Simulation summary

We ran r2SCAN on monoclinic Sc6Sb2Te3Se [C2/m] and found that its E_form is -1.3 eV per atom.
We ran r2SCAN on TlCrRuO6 [P312] and found that its E_form is -1.3 eV per atom.
We ran r2SCAN on orthorhombic La2NiZnGe4 [Amm2] and found that its E_form is -0.7 eV per atom.
When Zr3Pt2AuZn3 [P-62m] is calculated with r2SCAN, the E_form is -0.8 eV per atom.
When Mn4Rh5Zn [P4/mmm] is calculated with r2SCAN, the E_form is -0.4 eV per atom.
We ran r2SCAN on cubic YAg6O8Cl [Fm-3m] and found that its E_form is -0.8 eV per atom.
When TlEu2Se3 [Immm] is calculated with r²SCAN+rVV10, the E_form is -1.7 eV per atom.
When monoclinic Ag2Au3In2 [C2/m] is calculated with r2SCAN, the E_form is -0.1 eV per atom.
When orthorhombic CsTbHgSe3 [Cmcm] is calculated with r²SCAN+rVV10, the E_form is -1.5 eV per atom.
We ran r2SCAN on orthorhombic PtCuZn2 [Pmmn] and found that its E_form is -0.4 eV per atom.
When Mn6Rh5Pt [Cmmm] is calculated with r2SCAN, the E_form is -0.5 eV per atom.
When monoclinic TlFeSe2 [C2/m] is calculated with r²SCAN+rVV10, the E_form is -0.5 eV per atom.
We ran r²SCAN+U+rVV10 on orthorhombic Rb2VCl3F [Immm] and found that its E_form is -2.3 eV per atom.
We ran r2SCAN on tetragonal TaV4Fe5 [P4/mmm] and found that its E_form is 0.0 eV per atom.
We ran r2SCAN on Sr3AuIn [C2/m] and found that its E_form is -0.5 eV per atom.
We ran r2SCAN on orthorhombic ScGaGe [Cmmm] and found that its E_form is -0.6 eV per atom.
When orthorhombic Ca2Ag3In5 [Cmc21] is calculated with r2SCAN, the E_form is -0.3 eV per atom.
When orthorhombic LuAP [Imma] is calculated with r2SCAN, the E_form is -3.6 eV per atom.
We ran r2SCAN on AgCd3Zr3F20 [P63/m] and found that its E_form is -3.2 eV per atom.
We ran r²SCAN+U on tetragonal Mg30ZnFeO32 [P4/mmm] and found that its E_form is -3.0 eV per atom.
We ran r2SCAN on triclinic AlGe [P-1] and found that its E_form is 0.1 eV per atom.
When tetragonal Sc2IrGa5 [I4/mmm] is calculated with r2SCAN, the E_form is -0.6 eV per atom.
We ran r2SCAN on Ca2Cu7Al3 [P2/m] and found that its E_form is -0.3 eV per atom.
We ran r2SCAN on HfZr2Ni3PdAs4 [Pm] and found that its E_form is -0.8 eV per atom.